Simulation summary

formula; case; functional; remark; result
single Cu adatom at an A-type step on Cu(111) with Sb in every other edge site; -; transition-state theory on r2SCAN+rVV10; "this method missed its lab check on barriers; the adatom is metastable, as it's lower once it enters or rearranges the surface; the added element's arrangement is assumed"; "jump rate per path parallel to the step at its foot, 25 °C 2.9e+08 s⁻¹; jump rate per path parallel to the step at its foot, 100 °C 1.9e+09 s⁻¹; jump rate per path parallel to the step at its foot, 250 °C 1.6e+10 s⁻¹; jump rate per path parallel to the step at its foot, 400 °C 5.2e+10 s⁻¹"
gaseous RuMe; name: methylruthenium; binary-encounter-Bethe (BEB) theory on Hartree-Fock orbitals with an ωB97M-V threshold; "not checked against measurements; Hartree-Fock's electronic state may differ from DFT's"; "maximum total electron-impact ionization cross section 9.58 Å²; position of the maximum in the electron ionisation cross-section 69 eV"